We ran PBEsol on monoclinic CoNbO4(110) (space group C2/m, monoclinic) (10.8 Å film) and found that its mean distance to the nearest neighbour is 1.844 Å, its distance between the film's outermost nuclei is 9.824 Å and its shortest distance between two atoms is 1.790 Å.
When the (11-20) surface of InGa4As5 (space group R3m) (8.1 Å film) is calculated with PBEsol, the mean distance to the nearest neighbour is 2.454 Å, the distance between the film's outermost nuclei is 7.144 Å and the shortest distance between two atoms is 2.421 Å.
We ran PBE on a (010) film of BaSrMg2 (about 8 Å thick (on the ordered crystal's own axes), with Ca for the outermost Ba) and found that its mean distance to the nearest neighbour is 3.276 Å, its height between the outermost atoms is 6.195 Å and its distance from a replaced site to the nearest atom of the rest of the film is 3.377 Å.
We ran PBE on bcc Ta(001) (5.0 Å film) and found that its mean distance to the nearest neighbour is 2.756 Å, its distance between the film's outermost nuclei is 2.892 Å and its shortest distance between two atoms is 2.756 Å.